Computed values

gaseous PtI3, name: platinum triiodide by G0W0@ωB97X-D3(BJ)//ωB97X-D3(BJ) (remark: not checked against measurements) => binding energy of occupied level 1 (counted from the highest, with levels of like energy grouped) 8.9 eV, binding energy of occupied level 2 (counted from the highest, with levels of like energy grouped) 9.0 eV, binding energy of occupied level 3 (counted from the highest, with levels of like energy grouped) 9.2 eV, binding energy of occupied level 4 (counted from the highest, with levels of like energy grouped) 9.2 eV, binding energy of occupied level 5 (counted from the highest, with levels of like energy grouped) 9.7 eV, binding energy of occupied level 6 (counted from the highest, with levels of like energy grouped) 10.0 eV
gaseous SiMe(vinyl), name: methyl(vinyl)silicon by G0W0@ωB97X-D3(BJ)//ωB97X-D3(BJ) => binding energy of occupied level 1 (counted from the highest, with levels of like energy grouped) 8.4 eV, binding energy of occupied level 2 (counted from the highest, with levels of like energy grouped) 10.7 eV, binding energy of occupied level 3 (counted from the highest, with levels of like energy grouped) 11.0 eV, binding energy of occupied level 4 (counted from the highest, with levels of like energy grouped) 13.7 eV, binding energy of occupied level 5 (counted from the highest, with levels of like energy grouped) 14.2 eV, binding energy of occupied level 6 (counted from the highest, with levels of like energy grouped) 15.2 eV
gaseous TaMe5, name: pentamethyltantalum by G0W0@ωB97X-D3(BJ)//ωB97X-D3(BJ) (remark: not checked against measurements) => binding energy of occupied level 1 (counted from the highest, with levels of like energy grouped) 9.2 eV, binding energy of occupied level 2 (counted from the highest, with levels of like energy grouped) 10.2 eV, binding energy of occupied level 3 (counted from the highest, with levels of like energy grouped) 10.4 eV, binding energy of occupied level 4 (counted from the highest, with levels of like energy grouped) 11.6 eV, binding energy of occupied level 5 (counted from the highest, with levels of like energy grouped) 12.5 eV, binding energy of occupied level 6 (counted from the highest, with levels of like energy grouped) 13.1 eV
gaseous Ga(EtCp)Me2, name: (ethylcyclopentadienyl)dimethylgallium by G0W0@ωB97X-D3(BJ)//ωB97X-D3(BJ) => binding energy of occupied level 1 (counted from the highest, with levels of like energy grouped) 8.1 eV
gaseous TeCl(NMe2), name: chloro(dimethylamido)tellurium by G0W0@ωB97X-D3(BJ)//ωB97X-D3(BJ) => binding energy of occupied level 1 (counted from the highest, with levels of like energy grouped) 8.2 eV
gaseous Rh(dmae), name: (2-dimethylaminoethoxo)rhodium by G0W0@ωB97X-D3(BJ)//ωB97X-D3(BJ) (remark: not checked against measurements; a ground state's spin is unsure; spin-contaminated) => binding energy of occupied level 1 (counted from the highest, with levels of like energy grouped) 6.6 eV, binding energy of occupied level 2 (counted from the highest, with levels of like energy grouped) 6.7 eV, binding energy of occupied level 3 (counted from the highest, with levels of like energy grouped) 7.2 eV, binding energy of occupied level 4 (counted from the highest, with levels of like energy grouped) 7.7 eV, binding energy of occupied level 5 (counted from the highest, with levels of like energy grouped) 9.2 eV, binding energy of occupied level 6 (counted from the highest, with levels of like energy grouped) 9.7 eV
gaseous CF3NO, name: trifluoronitrosomethane by G0W0@ωB97X-D3(BJ)//ωB97X-D3(BJ) => binding energy of occupied level 1 (counted from the highest, with levels of like energy grouped) 11.1 eV, binding energy of occupied level 2 (counted from the highest, with levels of like energy grouped) 16.4 eV, binding energy of occupied level 3 (counted from the highest, with levels of like energy grouped) 16.8 eV, binding energy of occupied level 4 (counted from the highest, with levels of like energy grouped) 17.5 eV, binding energy of occupied level 5 (counted from the highest, with levels of like energy grouped) 18.0 eV
gaseous WF2(NH2), name: amidodifluorotungsten by G0W0@ωB97X-D3(BJ)//ωB97X-D3(BJ) (remark: not checked against measurements; a ground state's spin is unsure) => binding energy of occupied level 1 (counted from the highest, with levels of like energy grouped) 7.3 eV, binding energy of occupied level 2 (counted from the highest, with levels of like energy grouped) 7.9 eV, binding energy of occupied level 3 (counted from the highest, with levels of like energy grouped) 8.2 eV, binding energy of occupied level 4 (counted from the highest, with levels of like energy grouped) 11.2 eV, binding energy of occupied level 5 (counted from the highest, with levels of like energy grouped) 14.7 eV, binding energy of occupied level 6 (counted from the highest, with levels of like energy grouped) 15.4 eV
gaseous InCpCl2, name: dichloro(cyclopentadienyl)indium by G0W0@ωB97X-D3(BJ)//ωB97X-D3(BJ) => binding energy of occupied level 1 (counted from the highest, with levels of like energy grouped) 9.3 eV
gaseous Co(vtms)(CO)2(NO), name: dicarbonyl(nitrosyl)(vinyltrimethylsilane)cobalt by G0W0@ωB97X-D3(BJ)//ωB97X-D3(BJ) (remark: not checked against measurements; spin-contaminated) => binding energy of occupied level 1 (counted from the highest, with levels of like energy grouped) 7.8 eV, binding energy of occupied level 2 (counted from the highest, with levels of like energy grouped) 7.9 eV, binding energy of occupied level 3 (counted from the highest, with levels of like energy grouped) 8.2 eV, binding energy of occupied level 4 (counted from the highest, with levels of like energy grouped) 8.7 eV, binding energy of occupied level 5 (counted from the highest, with levels of like energy grouped) 8.7 eV, binding energy of occupied level 6 (counted from the highest, with levels of like energy grouped) 8.7 eV
gaseous MnCp, name: (cyclopentadienyl)manganese by G0W0@ωB97X-D3(BJ)//ωB97X-D3(BJ) (remark: not checked against measurements) => binding energy of occupied level 1 (counted from the highest, with levels of like energy grouped) 7.0 eV, binding energy of occupied level 2 (counted from the highest, with levels of like energy grouped) 8.5 eV, binding energy of occupied level 3 (counted from the highest, with levels of like energy grouped) 8.9 eV, binding energy of occupied level 4 (counted from the highest, with levels of like energy grouped) 12.1 eV, binding energy of occupied level 5 (counted from the highest, with levels of like energy grouped) 12.4 eV, binding energy of occupied level 6 (counted from the highest, with levels of like energy grouped) 12.5 eV
gaseous Al(OEt)3, name: triethoxoaluminium by G0W0@ωB97X-D3(BJ)//ωB97X-D3(BJ) => binding energy of occupied level 1 (counted from the highest, with levels of like energy grouped) 10.5 eV
gaseous Sb(SH)3, name: tris(sulfanyl)antimony by G0W0@ωB97X-D3(BJ)//ωB97X-D3(BJ) => binding energy of occupied level 1 (counted from the highest, with levels of like energy grouped) 9.2 eV
gaseous Ga(Me-amd), name: (N,N'-dimethylacetamidinato)gallium by G0W0@ωB97X-D3(BJ)//ωB97X-D3(BJ) => binding energy of occupied level 1 (counted from the highest, with levels of like energy grouped) 7.6 eV
gaseous HfH3(SH), name: trihydrido(sulfanyl)hafnium by G0W0@ωB97X-D3(BJ)//ωB97X-D3(BJ) (remark: not checked against measurements) => binding energy of occupied level 1 (counted from the highest, with levels of like energy grouped) 10.6 eV, binding energy of occupied level 2 (counted from the highest, with levels of like energy grouped) 11.1 eV, binding energy of occupied level 3 (counted from the highest, with levels of like energy grouped) 11.3 eV, binding energy of occupied level 4 (counted from the highest, with levels of like energy grouped) 12.6 eV, binding energy of occupied level 5 (counted from the highest, with levels of like energy grouped) 14.5 eV, binding energy of occupied level 6 (counted from the highest, with levels of like energy grouped) 22.4 eV
gaseous Se(iPr)2, name: diisopropylselenium by G0W0@ωB97X-D3(BJ)//ωB97X-D3(BJ) => binding energy of occupied level 1 (counted from the highest, with levels of like energy grouped) 8.0 eV, binding energy of occupied level 2 (counted from the highest, with levels of like energy grouped) 10.2 eV, binding energy of occupied level 3 (counted from the highest, with levels of like energy grouped) 10.8 eV, binding energy of occupied level 4 (counted from the highest, with levels of like energy grouped) 12.5 eV, binding energy of occupied level 5 (counted from the highest, with levels of like energy grouped) 12.6 eV, binding energy of occupied level 6 (counted from the highest, with levels of like energy grouped) 13.9 eV
gaseous ZrHF2, name: difluorohydridozirconium by G0W0@ωB97X-D3(BJ)//ωB97X-D3(BJ) (remark: not checked against measurements) => binding energy of occupied level 1 (counted from the highest, with levels of like energy grouped) 8.0 eV, binding energy of occupied level 2 (counted from the highest, with levels of like energy grouped) 11.0 eV, binding energy of occupied level 3 (counted from the highest, with levels of like energy grouped) 14.9 eV, binding energy of occupied level 4 (counted from the highest, with levels of like energy grouped) 15.2 eV, binding energy of occupied level 5 (counted from the highest, with levels of like energy grouped) 15.6 eV, binding energy of occupied level 6 (counted from the highest, with levels of like energy grouped) 16.0 eV
gaseous Sb(vinyl)Cl2, name: dichloro(vinyl)antimony by G0W0@ωB97X-D3(BJ)//ωB97X-D3(BJ) => binding energy of occupied level 1 (counted from the highest, with levels of like energy grouped) 9.9 eV
gaseous InH3(CO), name: carbonyltrihydridoindium by G0W0@ωB97X-D3(BJ)//ωB97X-D3(BJ) => binding energy of occupied level 1 (counted from the highest, with levels of like energy grouped) 10.4 eV
gaseous BCl2(NHtBu), name: (tert-butylamino)dichloroborane by G0W0@ωB97X-D3(BJ)//ωB97X-D3(BJ) => binding energy of occupied level 1 (counted from the highest, with levels of like energy grouped) 10.1 eV, binding energy of occupied level 2 (counted from the highest, with levels of like energy grouped) 11.3 eV, binding energy of occupied level 3 (counted from the highest, with levels of like energy grouped) 11.7 eV, binding energy of occupied level 4 (counted from the highest, with levels of like energy grouped) 11.8 eV, binding energy of occupied level 5 (counted from the highest, with levels of like energy grouped) 12.5 eV, binding energy of occupied level 6 (counted from the highest, with levels of like energy grouped) 13.2 eV
gaseous Ge(OEt), name: ethoxogermanium by G0W0@ωB97X-D3(BJ)//ωB97X-D3(BJ) (remark: not checked against measurements) => binding energy of occupied level 1 (counted from the highest, with levels of like energy grouped) 6.9 eV, binding energy of occupied level 2 (counted from the highest, with levels of like energy grouped) 10.6 eV, binding energy of occupied level 3 (counted from the highest, with levels of like energy grouped) 10.8 eV, binding energy of occupied level 4 (counted from the highest, with levels of like energy grouped) 10.9 eV, binding energy of occupied level 5 (counted from the highest, with levels of like energy grouped) 12.5 eV, binding energy of occupied level 6 (counted from the highest, with levels of like energy grouped) 12.9 eV
gaseous PO2Cl, name: chlorodioxophosphorus by G0W0@ωB97X-D3(BJ)//ωB97X-D3(BJ) => binding energy of occupied level 1 (counted from the highest, with levels of like energy grouped) 12.5 eV, binding energy of occupied level 2 (counted from the highest, with levels of like energy grouped) 13.2 eV, binding energy of occupied level 3 (counted from the highest, with levels of like energy grouped) 13.6 eV, binding energy of occupied level 4 (counted from the highest, with levels of like energy grouped) 13.7 eV, binding energy of occupied level 5 (counted from the highest, with levels of like energy grouped) 14.3 eV, binding energy of occupied level 6 (counted from the highest, with levels of like energy grouped) 15.8 eV
gaseous Si2, name: disilicon by G0W0@ωB97X-D3(BJ)//ωB97X-D3(BJ) (remark: not checked against measurements) => binding energy of occupied level 1 (counted from the highest, with levels of like energy grouped) 8.0 eV, binding energy of occupied level 2 (counted from the highest, with levels of like energy grouped) 8.3 eV, binding energy of occupied level 3 (counted from the highest, with levels of like energy grouped) 8.8 eV, binding energy of occupied level 4 (counted from the highest, with levels of like energy grouped) 11.9 eV, binding energy of occupied level 5 (counted from the highest, with levels of like energy grouped) 12.7 eV, binding energy of occupied level 6 (counted from the highest, with levels of like energy grouped) 15.9 eV
gaseous FeBr(CO)4, name: bromotetracarbonyliron by G0W0@ωB97X-D3(BJ)//ωB97X-D3(BJ) (remark: not checked against measurements) => binding energy of occupied level 1 (counted from the highest, with levels of like energy grouped) 8.4 eV, binding energy of occupied level 2 (counted from the highest, with levels of like energy grouped) 8.9 eV, binding energy of occupied level 3 (counted from the highest, with levels of like energy grouped) 9.0 eV, binding energy of occupied level 4 (counted from the highest, with levels of like energy grouped) 9.3 eV, binding energy of occupied level 5 (counted from the highest, with levels of like energy grouped) 9.3 eV, binding energy of occupied level 6 (counted from the highest, with levels of like energy grouped) 9.3 eV